Calculated properties

monoclinic Br<sub>3</sub>I<sub>2</sub>Tl<sub>5</sub> in C2/m, no. 12 by DFT-r2SCAN -> r2SCAN gap without the coupling 2.32 eV